tetragonal Sc₃O₄At (P4/mmm, tetragonal)
functional: PET-MAD-S 1.6 (machine-learned potential)
bulk modulus B: 83 GPa

GdCuOSe (P4/nmm)
functional: r²SCAN
magnetization M: 1.75 μB per atom

Pb5STe4 (R-3m)
functional: GGA-PBEsol
V/N: 31.7 Å³ per atom

monoclinic Ni₃Ag₆InSb (Cm, monoclinic)
functional: r²SCAN
V/N: 16.2 Å³ per atom

orthorhombic CBr₂Se₄ (Pna2₁, orthorhombic)
functional: HSE
calculated bandgap energy: 2.23 eV

orthorhombic TiSiGe (Amm2, orthorhombic), -0.75% biaxial strain in the (010) plane
functional: r²SCAN
d_max from Ge to its first coordination shell: 3.239 Å
ε_⊥ (normal to the (010) plane): 0.467 %

monoclinic Ge₂H₄O₂SSe (Pc, monoclinic)
functional: HSE06+D3
calculated bandgap energy: 3.27 eV

perovskite bismuth indate (Pna2₁, orthorhombic), +0.8% uniaxial strain along [010]
functional: r²SCAN
elastic strain energy: 0.301 meV per atom
uniaxial stress (tension positive): 1.049 GPa

HfTa2Fe3 (P4/mmm)
functional: MACE-MPA-0 (machine-learned potential)
bulk modulus B: 176 GPa

rhombohedral LaGaH₆ (R3̄m, rhombohedral)
functional: MACE-MPA-0 (machine-learned potential)
V/N: 9.5 Å³ per atom

Cu2CdSiS2Se2 (Fmm2)
functional: GGA-PBEsol
orientationally averaged effective hole mass (harmonic average): 0.386 m_e
G_VRH: 27.44 GPa
Young's modulus E in the Hill approximation: 73.51 GPa
Poisson's ratio (Voigt–Reuss–Hill average): 0.340
polycrystalline longitudinal elastic wave velocity v_l: 4.750 km/s

orthorhombic Mn₃NP (Cmcm, orthorhombic), spins ferromagnetic
functional: r²SCAN
lattice parameter along the a axis: 3.037 Å
b-axis length: 9.747 Å
c: 7.374 Å
crystallographic density D_x: 6.383 g cm⁻³
average nearest-neighbor distance: 2.068 Å

cubic BaSrZrTiO₆ (F4̄3m, cubic), +3% uniaxial strain along [001]
functional: HSE
calculated lowest direct bandgap: 3.767 eV

tetragonal YZnSn₂ (P4/nmm, tetragonal), +2.4% uniaxial strain along [100]
functional: PET-MAD-S 1.6 (machine-learned potential)
elastic strain energy: 3.319 meV per atom
uniaxial stress (tension positive): 1.967 GPa

Zr3S4Te2 (P3m1), at 6 GPa
functional: r²SCAN
average DOS within approximately ±0.2 eV of the Fermi level: 0.237 states/eV per atom

LaCoAl6 (P4/mmm)
functional: GGA-PBEsol
formation energy per atom: -0.37 eV/atom

orthorhombic Sr₂Rh₂Pt (Immm, orthorhombic), on the lattice of Sr2Rh2Ni
functional: r²SCAN
calculated bandgap energy: 0.00 eV

cubic CoRh₂S₄ (Fd3̄m, cubic)
functional: GGA-PBEsol
crystallographic density D_x: 6.058 g cm⁻³
average nearest-neighbor distance: 2.173 Å
lattice parameter along the a axis: 9.516 Å
mean distance d_avg of the 4 nearest atoms from the Co site: 2.100 Å
experiment: a = 9.74 Å (spinel)

rhombohedral KNaBeGeCl₆ (R3, rhombohedral), +2% biaxial strain in the (0001) plane, other dimensions held
functional: r²SCAN
remark: doubtful
electron band mass: 1.66 m_e

Au2CdGeS4 (Pmn21)
functional: PET-MAD-S 1.6 (machine-learned potential)
frequency of the lowest Γ-point optical mode (negative values denote imaginary frequencies): 27.95 cm-1

monoclinic Ti₂WAl₂ (C2/m, monoclinic), -1.2% biaxial strain in the (001) plane
functional: GGA-PBEsol
V/N: 15.4 Å³ per atom

rhombohedral Rb₃NbSeTe₃ (R3m, rhombohedral)
functional: GGA-PBEsol
remark: doubtful
⟨ε_∞⟩: 5.194
zero-frequency electronic refractive index (directional average): 2.279

tetragonal LiZrPt₂ (P4/mmm, tetragonal)
functional: GGA-PBEsol
second-order elastic constant C33: 308.6 GPa
second-order elastic constant C44: 44.98 GPa
v_t (polycrystal): 2.047 km/s
elastic Debye temperature θ_D: 272.9 K

Ir3Fe (Cmcm), +1% biaxial strain in the (001) plane
functional: PBEsol+DMFT
calculated bandgap energy: 0.00 eV

2H-VTe2 (P63/mmc), on the lattice of TaTe2
functional: r²SCAN+D3(BJ)
average DOS within approximately ±0.2 eV of the Fermi level: 0.229 states/eV per atom
spin polarization near the Fermi level: 79.81 %
highest spin moment of any atom: 1.344 μB

V2PdCu (P4/mmm), +4.5% shear strain between [001] and [110]
functional: SCAN
calculated bandgap energy: 0.00 eV

monoclinic Ge₄Se₃Te (Pm, monoclinic)
functional: DFT-LDA
calculated lowest direct bandgap: 0.557 eV

triclinic C₂₀H₂₀AsF₆O₄S₁₂ (P1̄, triclinic)
functional: PBEsol+D3(BJ)
average DOS within approximately ±0.4 eV of the Fermi level: 0.072 states/eV per atom

orthorhombic Ag₂HgSnS₂Te₂ (Fmm2, orthorhombic)
functional: PET-MAD-S 1.6 (machine-learned potential)
frequency of the lowest Γ-point optical mode (negative values denote imaginary frequencies): 20.03 cm-1

trigonal NbWMoS₆ (P3m1, trigonal)
functional: PBEsol+DMFT
calculated bandgap energy: 0.00 eV

rhombohedral Ta₃WB₃ (R3m, rhombohedral), on the lattice of Ta3WC3
functional: r²SCAN
average DOS within approximately ±0.2 eV of the Fermi level: 0.375 states/eV per atom

orthorhombic NbMoSe₄ (Pmma, orthorhombic)
functional: HSE12
calculated bandgap energy: 0.00 eV